## Br6GdRb3 (C2), (111) face
r2SCAN+rVV10 results
remark: perhaps lowered by a distortion
surface energy γ: 0.19 J m⁻²